ZrNiIr [Imma] | PET-OMat-S (machine-learned potential) (remark: doubtful: the cell and its end members may not have kept one structure) | energy of mixing from ZrNi2 and ZrIr2 in the Fd-3m structure: -84.29 meV/atom
Ir3NiZr2 [R-3m, no. 166] | GGA-PBEsol (remark: doubtful: the cell and its end members may not have kept one structure) | energy of mixing from ZrNi2 and ZrIr2 in the Fd-3m structure: -64.94 meV/atom